First-principles data

wurtzite GaN, F interstitial, charge 0, spin 1/2, about Cs symmetry, nucleus: Ga with 4 N at 1.88 to 1.95 Å, 1.88 Å from the atom with the most spin
functional: DD-PBE0 on HSE06 geometries
remark: this charge is never the stable one; the isotropic part lacks core polarization
Fermi contact term for ⁶⁹Ga: -101 MHz
anisotropic part (A∥ − a_iso)/2 of the ⁶⁹Ga hyperfine interaction: 2.32 MHz